crystal	system	theory	remark	centre energy of the second-lowest majority-spin Ti d band in the conduction band relative to Ev [eV]	onset of the second-lowest majority-spin Ti d-derived conduction-band level above the VBM [eV]	highest energy of the second majority-spin Ti d-like level from the bottom in the conduction band above the top of the valence band [eV]	occupation of the second-lowest resonant Ti d level in the conduction band, spin-majority channel [%]	percentage of the second-lowest majority-spin Ti d level in the conduction band residing on the Ti atom [%]
substitutionally Ti-doped Zn2SnO4 (P4122) (6.25% of Zn sites, 1.5×10²¹ cm⁻³)	periodic array of neutral dopants, site beside 6 O, at the undoped r2SCAN lattice, site symmetry 2, no spin-orbit coupling	LAK on r²SCAN geometries	not checked against measurements	4.20	4.05	4.35	0.0	79